Simulation summary

Within detailed balance with unit sticking on r2SCAN+rVV10//rev-vdW-DF2, Al(EtCp)Cl2 adsorbed on Al/Co-terminated CoAl(110) (remark: the same calculation in rev-vdW-DF2 missed its lab check on binding energies; the slab's lower magnetic state isn't used) is found to have a log10 of the desorption rate constant in s⁻¹ at 200 °C of -19.8, a log10 of the desorption rate constant in s⁻¹ at 300 °C of -13.0 and a log10 of the desorption rate constant in s⁻¹ at 400 °C of -8.2.
adsorbed CH3CH2CH3 on Si-terminated tetragonal WSi2(112) was studied in detailed balance with unit sticking on optB88-vdW//rev-vdW-DF2 (remark: the same calculation in rev-vdW-DF2 missed its lab check on binding energies), where its log10 of the desorption rate constant in s⁻¹ at 200 °C equals 11.2, its log10 of the desorption rate constant in s⁻¹ at 300 °C equals 11.8 and its log10 of the desorption rate constant in s⁻¹ at 400 °C equals 12.1.
BI3 on the (111) surface of copper was studied in detailed balance with unit sticking on rev-vdW-DF2 (remark: this method missed its lab check on binding energies; some starts fell apart, so it may be short-lived), where its log10 of the desorption rate constant in s⁻¹ at 200 °C equals -3.5, its log10 of the desorption rate constant in s⁻¹ at 300 °C equals -0.1 and its log10 of the desorption rate constant in s⁻¹ at 400 °C equals 2.3.
CH3 on the (111) surface of nickel was studied in detailed balance with unit sticking on optB88-vdW//rev-vdW-DF2 (remark: the same calculation in rev-vdW-DF2 missed its lab check on binding energies), where its log10 of the desorption rate constant in s⁻¹ at 200 °C equals -4.7, its log10 of the desorption rate constant in s⁻¹ at 300 °C equals -1.0 and its log10 of the desorption rate constant in s⁻¹ at 400 °C equals 1.5.
Within detailed balance with unit sticking on rev-vdW-DF2, Si2Cl6 adspecies on the Si termination of Mo3Si(110) (remark: this method missed its lab check on binding energies) is found to have a log10 of the desorption rate constant in s⁻¹ at 200 °C of 10.9, a log10 of the desorption rate constant in s⁻¹ at 300 °C of 11.9 and a log10 of the desorption rate constant in s⁻¹ at 400 °C of 12.6.
Within detailed balance with unit sticking on r2SCAN+rVV10//rev-vdW-DF2, CH3NH2 adspecies on the Si termination of NiSi2(111) (remark: the same calculation in rev-vdW-DF2 missed its lab check on binding energies) is found to have a log10 of the desorption rate constant in s⁻¹ at 200 °C of 4.1, a log10 of the desorption rate constant in s⁻¹ at 300 °C of 6.2 and a log10 of the desorption rate constant in s⁻¹ at 400 °C of 7.7.
Within detailed balance with unit sticking on r2SCAN+rVV10//rev-vdW-DF2, C2H2 adsorbed on Pt(111) (remark: the same calculation in rev-vdW-DF2 missed its lab check on binding energies) is found to have a log10 of the desorption rate constant in s⁻¹ at 200 °C of -14.9, a log10 of the desorption rate constant in s⁻¹ at 300 °C of -9.3 and a log10 of the desorption rate constant in s⁻¹ at 400 °C of -5.4.
Within detailed balance with unit sticking on r2SCAN+rVV10//rev-vdW-DF2, HCOOH adsorbed on Rh(111) (remark: the same calculation in rev-vdW-DF2 missed its lab check on binding energies; some starts fell apart, so it may be short-lived; the slab's lower magnetic state isn't used) is found to have a log10 of the desorption rate constant in s⁻¹ at 200 °C of 6.9, a log10 of the desorption rate constant in s⁻¹ at 300 °C of 8.5 and a log10 of the desorption rate constant in s⁻¹ at 400 °C of 9.6.
Within detailed balance with unit sticking on RPBE//rev-vdW-DF2, Al(C2H5)F2 adsorbed on Al-terminated γ-TiAl(110) (remark: the same calculation in rev-vdW-DF2 missed its lab check on binding energies) is found to have a log10 of the desorption rate constant in s⁻¹ at 200 °C of 5.3, a log10 of the desorption rate constant in s⁻¹ at 300 °C of 7.5 and a log10 of the desorption rate constant in s⁻¹ at 400 °C of 9.0.
SiHF3 on a NiSi(010) surface terminated by both Ni and Si atoms (indexed with b < a < c) was studied in detailed balance with unit sticking on r2SCAN+rVV10//rev-vdW-DF2 (remark: the same calculation in rev-vdW-DF2 missed its lab check on binding energies; some starts fell apart, so it may be short-lived), where its log10 of the desorption rate constant in s⁻¹ at 200 °C equals 10.1, its log10 of the desorption rate constant in s⁻¹ at 300 °C equals 11.1 and its log10 of the desorption rate constant in s⁻¹ at 400 °C equals 11.8.
IrO2 adsorbed on Ir(111) was studied in detailed balance with unit sticking on rev-vdW-DF2 (remark: this method missed its lab check on binding energies), where its log10 of the desorption rate constant in s⁻¹ at 200 °C equals -26.1, its log10 of the desorption rate constant in s⁻¹ at 300 °C equals -18.5 and its log10 of the desorption rate constant in s⁻¹ at 400 °C equals -13.2.
the cyclic adsorbate cyclo[CH2CH2CH2CH2CH2] on a Mo(110) slab was studied in detailed balance with unit sticking on optB88-vdW//rev-vdW-DF2 (remark: the same calculation in rev-vdW-DF2 missed its lab check on binding energies), where its log10 of the desorption rate constant in s⁻¹ at 200 °C equals 9.3, its log10 of the desorption rate constant in s⁻¹ at 300 °C equals 10.4 and its log10 of the desorption rate constant in s⁻¹ at 400 °C equals 11.2.
AlF3 adspecies on the Al termination of Al3Ti(110) was studied in detailed balance with unit sticking on r2SCAN+rVV10//rev-vdW-DF2 (remark: the same calculation in rev-vdW-DF2 missed its lab check on binding energies), where its log10 of the desorption rate constant in s⁻¹ at 200 °C equals -8.3, its log10 of the desorption rate constant in s⁻¹ at 300 °C equals -4.0 and its log10 of the desorption rate constant in s⁻¹ at 400 °C equals -1.0.
Within detailed balance with unit sticking on rev-vdW-DF2, TiF4/C49-TiSi2(021) (Si-terminated, a < c < b) (remark: this method missed its lab check on binding energies) is found to have a log10 of the desorption rate constant in s⁻¹ at 200 °C of 12.7, a log10 of the desorption rate constant in s⁻¹ at 300 °C of 13.0 and a log10 of the desorption rate constant in s⁻¹ at 400 °C of 13.2.
NH3 adsorbed on Al-terminated Al3Ta(110) was studied in detailed balance with unit sticking on r2SCAN+rVV10//rev-vdW-DF2 (remark: the same calculation in rev-vdW-DF2 missed its lab check on binding energies), where its log10 of the desorption rate constant in s⁻¹ at 200 °C equals 5.7, its log10 of the desorption rate constant in s⁻¹ at 300 °C equals 7.2 and its log10 of the desorption rate constant in s⁻¹ at 400 °C equals 8.3.
Within detailed balance with unit sticking on r2SCAN+rVV10//rev-vdW-DF2, CH3CCH adsorbed on Al/Ir-terminated IrAl(110) (remark: the same calculation in rev-vdW-DF2 missed its lab check on binding energies) is found to have a log10 of the desorption rate constant in s⁻¹ at 200 °C of -13.8, a log10 of the desorption rate constant in s⁻¹ at 300 °C of -8.3 and a log10 of the desorption rate constant in s⁻¹ at 400 °C of -4.5.